Task: estimate the r2SCAN+rVV10 result for the etch step (*N)3Si(NH2) + HF(g) + HF(g) → (*N)2SiF(NH2) + *NH + HF(g) (HF breaking the Si-N back bond, with a second HF as the proton's relay) on amorphous Si3N4 with 4.3 NH2 and 4.3 NH per nm² (at a site where one Si atom starts bonded to N at 1.73, N at 1.73, N at 1.79, N at 1.79 Å, 1.16 nm² cell) (remark: not checked against measurements; a proton is already shared or passed in the adsorbed state; one patch of a glass that a learned potential made; one site of one small amorphous model; the surface is metastable, as it has a lower form).
Answer: pre-reaction coadsorption energy of both molecules, negative when bound -1.90 eV

Task: estimate the HSE06-D3(BJ)//r2SCAN+rVV10 result for the reaction O-Mn(C5H5)* + H2O + H2O → O-Mn(OH)* + CpH + H2O (co-reactant's ligand exchange; following O-H* + MnCp2 → O-Mn(C5H5)* + CpH; the grafted Mn is bonded to one O and one OH of the surface) on alpha-cristobalite SiO2 (101) surface, single silanol coverage 4.9 /nm² (1.63 nm² cell) (remark: not checked against measurements; the reference surface isn't in its lowest form; the reference surface relaxed to a lower form).
Answer: E_ads of both co-adsorbed molecules before reaction (negative if bound) -1.67 eV

Task: estimate the rev-vdW-DF2//r2SCAN+rVV10 result for the etch step (*Ge)3Ge(OH) + H2O(g) + NH3(g) → (*Ge)2Ge(OH)2 + *GeH + NH3(g) (H2O breaking the Ge-Ge back bond, with NH3 as the proton's relay) on Ge(111), with one H on each top Ge atom (1.25 nm² cell) (remark: not checked against measurements).
Answer: ΔE_ads of the co-adsorbed reactant pair (negative if favorable) -0.87 eV, reaction energy from separated reactants to separated products 0.75 eV, ΔE_r for the most favorable site identified (isolated reactants → isolated products) 0.68 eV, adsorbed product complex energy with respect to the isolated reactants 0.54 eV and desorption energy of the gas-phase product 0.21 eV

Task: estimate the r2SCAN+rVV10 result for the etch step (*Si)2(*SiH)SiF + HF(g) + H2O(g) → (*Si)2SiF2 + *SiH2 + H2O(g) (HF breaking the Si-Si dimer bond, with H2O as the proton's relay; doped with P; P in place of a subsurface Si, two bonds from the site) on (2×1) Si(100) with one hydrogen atom chemisorbed on each atom of the surface dimers (1.18 nm² cell) (remark: not checked against measurements; a state is metallic, and so sensitive to the k-mesh).
Answer: ΔE_ads of the co-adsorbed reactant pair (negative if favorable) -0.94 eV

Task: estimate the HSE06-D3(BJ)//r2SCAN+rVV10 result for the etch step (*NH)2(*O)Si(OH) + HF(g) + HF(g) → (*NH)(*O)SiF(OH) + *NH2 + HF(g) (HF breaking the Si-N back bond, with a second HF as the proton's relay) on amorphous Si2N2O surface with 1.7 NH2/nm², 3.4 OH/nm² and 3.4 NH/nm² (at the Si that starts bonded to O at 1.62, O at 1.66, N at 1.70 and N at 1.73 Å, whose 1.73 Å bond breaks, 1.18 nm² cell) (remark: not checked against measurements; one patch of a glass that a learned potential made; one site of one small amorphous model; the surface is metastable, as it has a lower form).
Answer: ΔE_ads of the co-adsorbed reactant pair (negative if favorable) -1.60 eV